When Ir5Rh4Co [No. 123] is calculated with r2SCAN, the lattice constant a is 2.697 angstrom and the lattice parameter c is 18.82 angstrom.